DFT results

Q: What does r2SCAN on HSE06 geometries give for S on O's site next to Zr on Hf's site in monoclinic HfO2 [P21/c] (charge -1, spin 1/2, on the O site with 3 Hf at a mean 2.08 Å, about C1 symmetry, nucleus: Hf with 7 O at 2.05 to 2.25 Å, 3.49 Å from the atom with the most spin) (remark: hardly checked against measurements for such a metal; the isotropic part lacks core polarization)?
A: The A_iso(¹⁷⁷Hf) is 4.21 MHz and the ¹⁷⁷Hf anisotropic hyperfine parameter b (A∥ = a + 2b) is -0.30 MHz.

Q: What does r2SCAN on HSE06 geometries give for the silicon–vacancy complex (Si_{Hf}–V_{Hf}) in hafnon (HfSiO4) (charge -1, spin 1/2, about C1 symmetry, nucleus: Hf with 8 O at 1.98 to 2.36 Å, 2.36 Å from the atom with the most spin) (remark: the isotropic part lacks core polarization)?
A: The A_iso(¹⁷⁷Hf) is -11.7 MHz and the ¹⁷⁷Hf anisotropic hyperfine parameter b (A∥ = a + 2b) is -0.50 MHz.